{"formula": "PbSn2GeTe4", "sg": "Cm", "xc": "r2SCAN+rVV10", "formation energy [eV/atom]": -0.26}
{"formula": "tetragonal Tl2GeTe5", "sg": "I4/mcm", "xc": "r2SCAN+rVV10", "formation energy [eV/atom]": -0.18}
{"formula": "hexagonal Hf2BBi", "sg": "P63/mmc", "xc": "r2SCAN+rVV10", "formation energy [eV/atom]": -0.59}
{"formula": "monoclinic CuNOF6", "sg": "C2", "xc": "r2SCAN+U+rVV10", "formation energy [eV/atom]": -0.86}
{"formula": "trigonal K6O", "sg": "P-3m1", "xc": "r²SCAN", "formation energy [eV/atom]": -0.41}
{"formula": "orthorhombic Ba3Ca5Mg2NiPt", "sg": "Imm2", "xc": "r²SCAN", "formation energy [eV/atom]": -0.19}
{"formula": "monoclinic K2BiNi3O8", "sg": "P21/c", "xc": "r2SCAN+U", "formation energy [eV/atom]": -1.21}
{"formula": "tetragonal ordered OsGe0.25Si0.75", "sg": "P4/mmm", "xc": "GGA-PBEsol", "formation energy [eV/atom]": -0.28}
{"formula": "tetragonal In2ClF2", "sg": "I4/mmm", "xc": "r2SCAN+rVV10", "formation energy [eV/atom]": -1.77}
{"formula": "rhombohedral Ca2LuCu2Si2S", "sg": "R-3m", "xc": "r²SCAN", "formation energy [eV/atom]": -1.03}
{"formula": "rhombohedral Pb3W2O9", "sg": "R-3m", "xc": "r2SCANh", "formation energy [eV/atom]": -1.86}
{"formula": "rhombohedral AuInO2", "sg": "R-3m", "xc": "r²SCAN", "formation energy [eV/atom]": -1.17}
{"formula": "tetragonal Gd2Y2HO4TeF", "sg": "I-4m2", "xc": "HSE", "formation energy [eV/atom]": -3.12}
{"formula": "Ra2SiSb4", "sg": "I-42d", "xc": "r²SCAN", "formation energy [eV/atom]": -0.64}
{"formula": "rhombohedral ordered Ga0.5Al0.5GeSi2Te", "sg": "R-3m", "xc": "r2SCAN+rVV10", "formation energy [eV/atom]": -0.17}
{"formula": "ilmenite-type MnGeO3", "xc": "r2SCAN+U", "formation energy [eV/atom]": -2.00}